Calculated properties

MgGa4O7 in C2/c by r2SCAN shifted to the HSE06 gap => refractive index for 589 nm light polarised parallel to the a-axis 1.74, refractive index n_b at 589 nm 1.77, RI (λ = 589 nm, ⊥ ab plane) 1.78
Sr3YCrO6 in R-3c by r2SCAN+U shifted to the HSE06 gap => refractive index at 589 nm (E ⊥ c) 1.94, refractive index along the c axis at 589 nm 2.03
RuPSe in P2_1/c by r2SCAN shifted to the HSE06 gap => refractive index n_b at 589 nm 3.98, refractive index at 589 nm at 12° to the c axis 4.31, refractive index at 589 nm in a direction 10° from the a axis 5.13
C13H16N2O4 in P-1 by r2SCAN+rVV10 shifted to the HSE06 gap => index of refraction at 589 nm along a principal axis tilted 28° from b 1.55, refractive index at 589 nm at 27° to the c axis 1.83, refractive index at 589 nm in a direction 36° from the a axis 2.42
WO(P2O7) in C2/m by r2SCAN+rVV10 shifted to the HSE06 gap => 589 nm index of refraction with vibration direction nearly normal to (001) 1.84, refractive index n_b at 589 nm 1.93, refractive index at 589 nm in a direction 5° from the a axis 1.95
layered perovskite BaLa2In2O7 by r2SCAN shifted to the HSE06 gap => refractive index at 589 nm (E ⊥ c) 2.06, refractive index along the c axis at 589 nm 2.07
RbPbRhCl6 in P312 by r2SCAN+rVV10 shifted to the HSE06 gap => refractive index at 589 nm (E ⊥ c) 1.94, refractive index along the c axis at 589 nm 1.87
HgSiSe3 in P-1 by r2SCAN+rVV10 shifted to the HSE06 gap => refractive index at 589 nm at 51° to the c axis 2.55, refractive index at 589 nm at 45° to the c axis 2.83, refractive index at 589 nm in a direction 31° from the a axis 3.01